Simulation summary

Compound & Symmetry & Case & Theory & Remark & Highest Γ-point phonon frequency [cm-1] \\
\hline
rock-salt TiC & Fm$\bar{3}$m, No. 225 & at 9 gigapascals & revTPSS & without LO-TO splitting & 587 \\